Calculated properties

AlPd₁₁Sn₄ in P4/mmm (middle pair) was studied in DFT (r2SCAN), where its computed energy gap between occupied and unoccupied states equals 0.000 eV.
An isolated sheet of Sc₂PTe₂ in R3̄m (3 layers) was studied in DFT (LDA), where its mean density of states in a window of roughly ±0.2 eV centred on E_F equals 0.518 states/eV per atom.
Within SOGGA, a neutral B interstitial in BaCa4Zn in P4/mmm (24-atom cell, from the pure elements) (remark: doubtful: it includes the strain energy of another functional's geometry) is found to have a defect formation energy of 1.14 eV.
Within rev-vdW-DF2, Sn on the Sb site in Al₃GaSb₃As in R3m (16.7% Sn) is found to have a computed energy gap between occupied and unoccupied states of 0.000 eV.
Within DFT (LDA), BaPd₂Ge in P6₃/mmc is found to have a mean density of states in a window of roughly ±0.4 eV centred on E_F of 0.560 states/eV per atom.
Within DFT (r2SCAN), B on the N site in CaNiCN in P4/nmm (1 in 8) is found to have a substitution energy of 3.27 eV.
The (100) surface of Pt2AuGa2 in P4/mbm (14.8 Å film) was studied in DFT (r2SCAN), where its mean NN distance equals 2.568 Å, its z_max − z_min of the slab's atomic positions equals 13.43 Å and its shortest interatomic distance equals 2.484 Å.
Cd on the In site in ordered In₀.₂₅Ga₀.₇₅P in Amm2 (1 in 4) was studied in PET-OMat-S (machine-learned potential), where its substitution energy equals 0.70 eV.